crystal  system  method  remark  result
the aqueous cleavage of the Si-O bond of SiF3-OZr(OH)3 (a cluster model of a silicate of Zr) by water (helped by H3PO4)  3 further explicit waters, etchant at 1 mol/L, associative path  ωB97M-V/SMD//B3LYP-D4  this method missed its lab check; the change with temperature is unreliable; the metal has fewer neighbors than in many solids, so may react far more easily than its film; the metal may hold too few waters; forms with a further bridge, which can be much lower, were left out  Gibbs energy barrier at 80 °C (largest rise from the reactants or any minimum reached first, even off the path) 43.0 kJ/mol; log10 of the Eyring rate per bond in s⁻¹ (80 °C, 1 mol/L of etchant) 6.5; Gibbs energy barrier at 160 °C (largest rise from the reactants or any minimum reached first, even off the path) 43.6 kJ/mol; log10 of the Eyring rate per bond in s⁻¹ (160 °C, 1 mol/L of etchant) 7.7
aqueous-phase scission of the indium–oxygen bond in InCl$_{2}$(H$_{2}$O)-OIn(OH)$_{2}$(H$_{2}$O) (a molecular model for In$_{2}$O$_{3}$) by H$_{3}$PO$_{4}$  extra explicit waters: 3, etchant: 1 M, path: new group binds to the metal first  ωB97M-V/SMD//B3LYP-D4  this method missed its lab check; the change with temperature is unreliable; the metal has fewer neighbors than in many solids, so may react far more easily than its film; the metal may hold too few waters; ωB97M-V's barriers on metals are below measured ones; forms with a further bridge, which can be much lower, were left out  Gibbs energy barrier at 80 °C (largest rise from the reactants or any minimum reached first) 37.3 kJ/mol; log10 of the Eyring rate per bond in s⁻¹ (80 °C, 1 mol/L of etchant) 7.3; Gibbs energy barrier at 160 °C (largest rise from the reactants or any minimum reached first) 39.2 kJ/mol; log10 of the Eyring rate per bond in s⁻¹ (160 °C, 1 mol/L of etchant) 8.2
aqueous OH⁻ attack on the Si-H bond of the silicon native oxide model cluster Si(OSiH$_{3}$)(SiH$_{3}$)$_{2}$-H in the presence of N(CH$_{3}$)$_{4}$⁺  extra explicit H2O: 3, etchant: 1 mol/L, preassociated, mechanism: associative  ωB97M-V/SMD//B3LYP-D4  this method missed its lab check; the change with temperature is unreliable; rough, as its top isn't a saddle  Gibbs energy barrier at 80 °C (largest rise from the reactants or any minimum reached first) 44.9 kJ/mol; log10 of the Eyring rate per bond in s⁻¹ (80 °C, 1 mol/L of preassociated etchant) 6.2
Si–C bond-breaking reaction of SiF$_{3}$-C(SiH$_{3}$)$_{3}$ (a cluster modeling SiC or SiCO) with HF$_{2}$⁻ in water  3 additional explicit water molecules, 1 M etchant, associative mechanism  ωB97M-V/SMD//B3LYP-D4  this method missed its lab check; the change with temperature is unreliable; rough, as its top isn't a saddle  Gibbs energy barrier at 80 °C (largest rise from the reactants or any minimum reached first) 88.7 kJ/mol; log10 of the Eyring rate per bond in s⁻¹ (80 °C, 1 mol/L of etchant) -0.3